Computed values

formula, symmetry, case, functional, remark, "vertical optical emission energy, conduction band to defect, charge +2 before capture [eV]"
monoclinic hafnium oxide, P21/c, "strontium incorporated on the hafnium sublattice, spin magnetic moments of 2 and 1 μB in charge states +2 and +1, respectively, metastable in charge state +2", HSE06, such energies were too low in their lab check, 4.00